Calculations on AgBi2 (P-3m1, #164) (in the HgBi2 lattice) with PBEsol+D3 (remark: doubtful) yield a mean magnitude of the group velocity on the Fermi surface of 7.826 10⁵ m/s.
With HSE06 hybrid DFT, we obtain for MgCa (Pm-3m, #221) (remark: doubtful) a mean magnitude of the group velocity on the Fermi surface of 7.065 10⁵ m/s and an isotropic Poisson ratio (VRH) of 0.255.